| compound | symmetry | method | shear modulus [GPa] | E-modulus [GPa] |
|---|---|---|---|---|
| tetragonal IrPd₂Al₂Pb | No. 129 | r2SCAN meta-GGA | 37 | 96 |